First-principles data

Al8Cd16Ag7NaS32 (space group I-42m)
functional: r2SCANh
volume: 23 Å³/atom

Ti(SO3)2 (titanium(IV) sulfite) (space group Pa-3), nonmagnetic calculation
functional: HSE
volume: 14 Å³/atom